First-principles data

r2SCAN+rVV10 shifted to the HSE06 gap gives Tl3ICl2 (space group Immm) a calculated onset energy in excess of the band gap E_g of 0.14 eV, a direct absorption edge (α = 10 μm⁻¹) of 3.69 eV, a direct-transition absorption coefficient α(589 nm) of 0.00 per μm and an ideal solar cell efficiency η (thickness L = 0.5 μm, direct absorption) of 8.1 %.
r2SCAN meta-GGA gives CmBO3 (space group Pnma) an atomic volume of 11.6 Å^3/atom.